Computed values

When Mo2C (Pbcn) is calculated with DFT (PBE), the distance from Mo to its farthest first-shell neighbor is 2.126 Å.
We ran DFT (PBEsol) on Cd₂SiMoO₇ (Cm) (-2% [010] uniaxial strain) and found that its distance from Mo to its farthest first-shell neighbor is 1.830 Å and its average Poisson strain is 0.651 %.
When Mo₄SeTe₇ (Pm) (biaxial ε_∥ = +3%, (001) plane) is calculated with rev-vdW-DF2, the distance from Mo to its farthest first-shell neighbor is 2.768 Å and the out-of-plane strain normal to (001) is -1.574 %.
We ran DFT (r2SCAN) on W₂MoN₃ (Amm2) and found that its distance from Mo to its farthest first-shell neighbor is 2.226 Å.